Calculated properties

Ta3Nb3C5N (space group Pm) by MACE-MPA-0 (machine-learned potential) (remark: doubtful: the cells may differ in a second way, such as a distortion that only some of them made, so their differences needn't come from the stated change) -> energy of mixing from TaNbN2 and TaNbC2 in the Pm structure -6.939 meV/atom
Ta3Nb3C4N2 (space group Pm) by r2SCAN meta-GGA (remark: doubtful: the cell and its end members may not have kept one structure) -> energy of mixing from TaNbN2 and TaNbC2 in the Pm structure -18.04 meV/atom